First-principles data

1. reaction RuOF4(g) + (CH3)2NNH2(g) → Ru(s) + CF2O(g) + HCN(g) + 5/2 H2(g) + 1/2 N2(g) + 2 HF(g): RPBE//rev-vdW-DF2 (remark: this method missed its lab check, putting depositions too far uphill) reaction energy (electronic) -1.50 eV, ΔG at 200 °C with each gas at 1 bar -5.41 eV, ΔG at 300 °C with each gas at 1 bar -6.08 eV, ΔG at 400 °C with each gas at 1 bar -6.76 eV
2. reaction Mo(N(CH3)2)4(g) + 7/4 CH3OH(g) → Mo(s) + HN(CH3)2(g) + 7/4 CO(g) + 3/2 N2(g) + 6 CH4(g): rev-vdW-DF2 (remark: this method missed its lab check, putting depositions too far uphill) reaction energy (electronic) -2.02 eV, ΔG at 200 °C with each gas at 1 bar -7.61 eV, ΔG at 300 °C with each gas at 1 bar -8.64 eV, ΔG at 400 °C with each gas at 1 bar -9.66 eV
3. reaction Rh(cod)Cp(g) + 1/2 CH3CH(CH3)OH(g) → Rh(s) + cod(g) + CpH(g) + 1/2 CH3C(CH3)O(g), cod: 1,5-cyclooctadiene: rev-vdW-DF2 (remark: this method missed its lab check, putting depositions too far uphill) reaction energy (electronic) 0.62 eV, ΔG at 200 °C with each gas at 1 bar -0.40 eV, ΔG at 300 °C with each gas at 1 bar -0.60 eV, ΔG at 400 °C with each gas at 1 bar -0.80 eV
4. reaction Ir(CH2CHCHCH2)Cp(g) + 7/2 H2(g) → Ir(s) + 9/2 C2H4(g): RPBE//rev-vdW-DF2 (remark: this method missed its lab check, putting depositions too far uphill) reaction energy (electronic) -1.30 eV, ΔG at 200 °C with each gas at 1 bar -1.54 eV, ΔG at 300 °C with each gas at 1 bar -1.69 eV, ΔG at 400 °C with each gas at 1 bar -1.81 eV